Computed values

Ra₂CdO₃ (space group Immm, No. 71) was studied in r2SCAN+rVV10, where its average volume per atom equals 20.0 A^3/atom.
Within r2SCAN+rVV10, Ra₃Pb₂O₃ (space group P4/nmm, No. 129) is found to have an average volume per atom of 25.0 A^3/atom.
Within r²SCAN, MnN (space group C2, No. 5) is found to have an average volume per atom of 9.4 A^3/atom.
Within r²SCAN, KIrSeS (space group P-3m1, No. 164) is found to have an average volume per atom of 21.7 A^3/atom.